- monoclinic AlPd$_8$ (C2/m), on the lattice of Au8Al: PBEsol+DMFT highest long-lived on-site d-electron moment in the paramagnetic (PM) phase 0.090 μ_B, instantaneous d-shell moment (maximum over sites) 0.697 μ_B, effective mass enhancement 1.186
- cubic NbC (F-43m): PBEsol+DMFT highest long-lived on-site d-electron moment in the paramagnetic (PM) phase 0.077 μ_B, instantaneous d-shell moment (maximum over sites) 1.616 μ_B, effective mass enhancement 1.070
- tetragonal FeAl$_2$V (I-4m2): PBEsol+DMFT highest long-lived on-site d-electron moment in the paramagnetic (PM) phase 0.587 μ_B, instantaneous d-shell moment (maximum over sites) 1.917 μ_B, effective mass enhancement 1.589
- tetragonal GaMnTa (I4mm): PBEsol+DMFT highest long-lived on-site d-electron moment in the paramagnetic (PM) phase 0.803 μ_B, instantaneous d-shell moment (maximum over sites) 2.052 μ_B, effective mass enhancement 1.590
- trigonal Co$_2$HfP$_2$ (P-3m1): PBEsol+DMFT highest long-lived on-site d-electron moment in the paramagnetic (PM) phase 0.138 μ_B, instantaneous d-shell moment (maximum over sites) 1.378 μ_B, effective mass enhancement 1.229
- Ti4Co3IrAs4 (P-43m): PBEsol+DMFT highest long-lived on-site d-electron moment in the paramagnetic (PM) phase 0.060 μ_B, instantaneous d-shell moment (maximum over sites) 1.577 μ_B
- TaW4MoN6 (P-6m2), -1.5% biaxial strain in the (11-20) plane: PBEsol+DMFT highest long-lived on-site d-electron moment in the paramagnetic (PM) phase 0.125 μ_B, instantaneous d-shell moment (maximum over sites) 1.721 μ_B, effective mass enhancement 1.032
- L10 NiFe, +1.2% uniaxial strain along [001]: PBEsol+DMFT highest long-lived on-site d-electron moment in the paramagnetic (PM) phase 2.075 μ_B, instantaneous d-shell moment (maximum over sites) 2.498 μ_B
- orthorhombic PtRu (Pmma), on the lattice of FePt: PBEsol+DMFT highest long-lived on-site d-electron moment in the paramagnetic (PM) phase 0.209 μ_B, instantaneous d-shell moment (maximum over sites) 1.584 μ_B, effective mass enhancement 1.165
- Mn3As (Cmcm): PBEsol+DMFT (remark: not the ground state) highest long-lived on-site d-electron moment in the paramagnetic (PM) phase 3.710 μ_B, instantaneous d-shell moment (maximum over sites) 3.825 μ_B
- orthorhombic Rh$_2$Ta (Immm): PBEsol+DMFT highest long-lived on-site d-electron moment in the paramagnetic (PM) phase 0.079 μ_B, instantaneous d-shell moment (maximum over sites) 1.251 μ_B, effective mass enhancement 1.125
- ReCo2Si (Fm-3m), on the lattice of MnCo2Si: PBEsol+DMFT highest long-lived on-site d-electron moment in the paramagnetic (PM) phase 0.315 μ_B, instantaneous d-shell moment (maximum over sites) 1.392 μ_B, effective mass enhancement 1.350
- Ta3Pd (Pm-3n): PBEsol+DMFT highest long-lived on-site d-electron moment in the paramagnetic (PM) phase 0.024 μ_B, instantaneous d-shell moment (maximum over sites) 0.894 μ_B, effective mass enhancement 1.007
- hexagonal CoTi$_6$S$_2$ (P-62m), +5.4% shear strain between [0001] and [1-100]: PBEsol+DMFT highest long-lived on-site d-electron moment in the paramagnetic (PM) phase 0.161 μ_B, instantaneous d-shell moment (maximum over sites) 1.630 μ_B, effective mass enhancement 1.219
- orthorhombic VMg$_2$O$_3$ (Immm), +2% uniaxial strain along [010], other dimensions held: PBEsol+DMFT highest long-lived on-site d-electron moment in the paramagnetic (PM) phase 2.911 μ_B, instantaneous d-shell moment (maximum over sites) 2.985 μ_B
- 2H-NbS$_2$ (P6$_3$/mmc): PBEsol+DMFT highest long-lived on-site d-electron moment in the paramagnetic (PM) phase 0.249 μ_B, instantaneous d-shell moment (maximum over sites) 1.690 μ_B, effective mass enhancement 1.168